DFT results

DFT-r2SCAN gives Al substituting for Co (6-fold site) in cubic Zr$_{4}$Co$_{7}$Ge$_{6}$ (Im$\bar{3}$m) (sublattice concentration 1/14) a DOS within ~0.4 eV of E$_{F}$ of 0.625 states/eV per atom.
DFT-PBEsol gives monoclinic SrMg$_{5}$Sn$_{2}$O (Cm) a density of 4.023 g/cm³, an average nearest-neighbor distance ⟨d$_{NN}$⟩ of 2.415 angstrom, a unit-cell parameter a of 11.46 angstrom, a unit cell dimension b of 6.400 angstrom, a lattice parameter c of 5.209 angstrom and a lattice angle β of the conventional cell of 91.83 °.
DFT-HSE06 gives a neutral Ag vacancy in ScPdAg (Cmcm) (36-atom cell, from the pure elements) (remark: doubtful: it includes the strain energy of another functional's geometry) a formation enthalpy of 0.85 eV.
WC gives a (001) slab of tetragonal Mg$_{2}$NF (I4$_{1}$/amd) (5.0 Å thin film) a calculated band gap of 1.53 eV.
DFT-PBEsol predicts that tetragonal SrAg$_{5}$In (I$\bar{4}$m2) has a DOS within ~0.2 eV of E$_{F}$ of 0.365 states/eV per atom, a Hill shear modulus of 23.54 GPa, an aggregate Young's modulus Y (VRH) of 64.15 GPa, a stiffness matrix element C11 of 110.1 GPa, a stiffness matrix element C12 of 66.99 GPa and a stiffness matrix element C13 of 51.18 GPa.
r2SCAN-L predicts that a neutral vacancy on the S sublattice (next to 2 Mo and 1 Ti) in orthorhombic Ti$_{2}$WMoS$_{8}$ (Pmm2) (relative to the pure elements, supercell of 24 atoms) (remark: doubtful: it includes the strain energy of another functional's geometry) has a formation enthalpy of 2.18 eV.
PET-OMat-S (machine-learned potential) predicts that monoclinic MnCoPtNi$_{6}$ (Cm) has a volume of 11.6 Å³/atom.
DFT-HSE06 predicts that a (10$\bar{1}$0) slab of hexagonal Ta$_{2}$Mn$_{3}$Si (P6$_{3}$/mmc) (4.2 Å thin film) has a magnetic moment of 1.55 Bohr magnetons per atom.
r2SCAN+D4 gives Cu3InSe4 (I-42m) a DOS within ~0.2 eV of E$_{F}$ of 0.646 states/eV per atom.
r2SCAN+rVV10 predicts that a film, in (110) orientation, of TiRu (approximately 9 Å thick) has a DOS within ~0.2 eV of E$_{F}$ of 0.607 states/eV per atom.
vdW-DF-cx predicts that trigonal MgCu$_{8}$In$_{3}$ (P3m1) has a DOS within ~0.4 eV of E$_{F}$ of 0.269 states/eV per atom.
PBEsol+DMFT predicts that In substituting for Sn in Fe3SnC (Pm-3m) (1 in 8) has a largest persistent d-electron local moment in the paramagnet of 0.680 μB and a largest instantaneous d-electron local moment of 1.838 μB.
rVV10 predicts that a neutral vacancy on the Cl sublattice in triclinic NbSe$_{2}$ICl (P$\bar{1}$) (relative to the pure elements, supercell of 30 atoms) has a formation enthalpy of 2.90 eV.
DFT-r2SCAN predicts that a (010) slab of orthorhombic Pd$_{8}$Ga$_{2}$Ge (Immm) (10.5 Å thin film) has an average nearest-neighbor distance ⟨d$_{NN}$⟩ of 2.518 angstrom, a z$_{max}$ − z$_{min}$ of the slab's atomic positions of 10.89 angstrom and a minimum interatomic distance of 2.424 angstrom.
HSE03+SOC predicts that a (100) slab of tetragonal Y$_{2}$Pt$_{2}$Bi (P4/mbm) (3.9 Å thin film) has a calculated band gap of 0.00 eV.
DFT-HSE06 gives the (110) surface of MgPtIn (I4mm) (14.7 Å film) a DOS within ~0.2 eV of E$_{F}$ of 0.289 states/eV per atom.